Computed values

formula	symmetry	system	method	remark	ΔE<sub>f</sub> [eV]
Al5InCaBa4	P-6m2	neutral Ba vacancy (14-fold site), 44-atom supercell, referenced to the pure elements	HSE06 hybrid DFT	doubtful: it includes the strain energy of another functional's geometry	1.6
Al<sub>7</sub>GaP<sub>7</sub>As	Cm	neutral phosphorus vacancy (VP) (site 7 of 7), vs. pure elements, 32 atoms/cell	optB88-vdW	doubtful: it includes the strain energy of another functional's geometry	3.6
Ni<sub>4</sub>Zr<sub>3</sub>Si<sub>4</sub>	Immm	neutral silicon self-interstitial (Si<sub>i</sub>), vs. pure elements, 33 atoms/cell	r2SCAN+rVV10+SOC	doubtful: it includes the strain energy of another functional's geometry	2.3
Ge10Si5C	P1	neutral Ge vacancy (site 10 of 10), 32-atom cell, from the pure elements	HSE06 hybrid DFT	doubtful: it includes the strain energy of another functional's geometry	2.6
In7N2P2Sb3	R3m	neutral In vacancy (site 5 of 7), 42-atom cell, from the pure elements	AM05	doubtful: it includes the strain energy of another functional's geometry	1.4
Ta5W4Pd	P4/mmm	neutral Ta vacancy (next to 4 Pd, 6 Ta and 4 W), 40-atom cell, from the pure elements	PET-OMAD-S (machine-learned potential)	-	2.8
Hf4S5Se2Te	Cm	neutral S vacancy (site 2 of 5), 24-atom cell, from the pure elements	DFT-LDA	doubtful: it includes the strain energy of another functional's geometry	4.5
In<sub>2</sub>Ni<sub>6</sub>C	Fm-3m	neutral carbon self-interstitial (C<sub>i</sub>), vs. pure elements, 36 atoms/cell	r2SCAN meta-GGA	-	0.9
GaIn<sub>4</sub>Te<sub>3</sub>Se<sub>2</sub>	C2/m	neutral antisite gallium on the indium sublattice (GaIn) (site 1 of 2), vs. pure elements, 30 atoms/cell	r2SCAN meta-GGA	-	0.3
Sc8Si3Te4Se	R-3m	neutral Te vacancy (site 1 of 2), 32-atom cell, from the pure elements	DFT (PBEsol)	-	3.5
ZrTi2VSi8	Amm2	neutral Si vacancy (next to 8 Si, 2 Ti, 1 V and 1 Zr), 36-atom cell, from the pure elements	PET-OMAD-S (machine-learned potential)	-	1.3
PdBaSbO6	P312	neutral O vacancy, 27-atom supercell, referenced to the pure elements	TM	doubtful: it includes the strain energy of another functional's geometry	0.9